Simulation summary

formula, case, theory, remark, result
unsupported (0001) nanosheet of 7 cation layers taken from the wurtzite polymorph of ZnO (P6_3mc), "2×2 cell, with 2 × (OH⁻ added on the positive face and H⁺ added on the negative face), doped with 2 N for O and 1 O vacancy per 36 Å² cell, dopants in the outermost cation layer at the polarization's negative face", PBEsol on r2SCAN+rVV10 geometries, not checked against measurements, solution energy with NH3 consumed and H2O released 1.514 eV per N
free-standing (111) slab of polar orthorhombic (Pca21) Hf0.5Zr0.5O2 with 6 cation layers, "polar axis c, Hf and Zr in alternate planes, with 1 × (OH⁻ added on the positive face and H⁺ added on the negative face), doped with 2 N for O and 1 O vacancy per 45 Å² cell, dopants in the outermost cation layer at the polarization's negative face", r2SCAN+rVV10, not checked against measurements; includes a lasting rearrangement of the host, solution energy with NH3 consumed and H2O released 2.437 eV per N
free-standing (111) slab of polar orthorhombic (Pca21) HfO2 with 6 cation layers, "polar axis c, with 1 × (OH⁻ added on the positive face and H⁺ added on the negative face), doped with 2 N for O and 1 O vacancy per 45 Å² cell, dopants in the outermost cation layer at the polarization's positive face", PBEsol on r2SCAN+rVV10 geometries, not checked against measurements; includes a lasting rearrangement of the host, solution energy with NH3 consumed and H2O released 1.938 eV per N
self-supporting (101)-cut sheet of tetragonal anatase (I41/amd) TiO2 made up of 6 layers of cations, "2×1 cell, bare, doped with 2 N for O and 1 O vacancy per 39 Å² cell, dopants in the middle layers", PBEsol on r2SCAN+rVV10 geometries, not checked against measurements, solution energy with NH3 consumed and H2O released 2.397 eV per N; unsigned change in vacuum-level step relative to the undoped film 0.06 eV
unsupported 6-cation-layer ZrO2 (111) slab cleaved from the monoclinic P21/c phase, "bare, doped with 2 N for O and 1 O vacancy per 49 Å² cell, dopants in the outermost cation layer", LDA on r2SCAN+rVV10 geometries, not checked against measurements, solution energy with NH3 consumed and H2O released 2.591 eV per N; change in vacuum-level offset upon doping (face nearer the dopants minus far face) -0.63 eV